Q: What does B3LYP-D4/C-PCM with 12 explicit outer waters give for the aqueous [Zr(C4H4O6)(OH)(H2O)4]⁺ ion (pentagonal bipyramidal, singlet, ligand bound by 1 alcohol O and 1 carboxyl O, protonated at alcohol O and carboxyl O; ligand, in any protonation state: L-tartrate)?
A: The mean bond length from Zr to the ligand's alcohol O is 2.053 Å, the mean bond length from Zr to the ligand's carboxyl O is 2.192 Å, the mean bond length from Zr to hydroxide is 2.009 Å, the mean bond length from Zr to water is 2.273 Å, the number of hydrogen bonds donated to the outer waters is 8 and the number of hydrogen bonds accepted from the outer waters is 5.